monoclinic HfO$_{2}$($\bar{1}$11) fluorinated to 18.3 F atoms/nm², Sn atom (bonded to 4 N) of intact adsorbed Sn(NMe2)4, coverage 0.76 × 10¹⁴ cm⁻² by HSE06 ΔSCF on r²SCAN+rVV10 geometries (remark: its lab check passed, but had no case like this; the surface is metastable, as it has a lower form; its calibration, in a metal, may not carry over; a bond of the surface opens) → Sn 3d5/2 BE (vs. E$_{vac}$ of the adsorbate-free surface, one-point calibration to experiment) 494.33 eV